Ba2O9Si2Y2 in P21/c, #14
functional: G0W0 with spin-orbit coupling
calculated band gap: 7.03 eV

Li4Mo4N16Re3Ta3 in Amm2, #38
functional: r2SCAN
K0: 259 GPa